Computed values

Compound	Case	Functional	Remark	Change in HfF height from 0 to 184.87 fs [Å]	Change in HfF height from 0 to 247.78 fs [Å]
fluorinated monoclinic HfO2(001), with 7.6 bridging F per nm²	recoil ejection of HfF from the surface, kick along the outward normal to the group HfF as a whole with ligands that it shared with its neighbours, which has 4 Hf-O, 1 Hf-F and 1 F-Hf bonds to the surface and whose Hf lies 1.13 Å below the highest atom, 1.06 nm² cell at 0 K, one trajectory after a recoil of 14.26 eV	r2SCAN molecular dynamics	may be off, as the trajectory didn't conserve energy well	3.52	4.01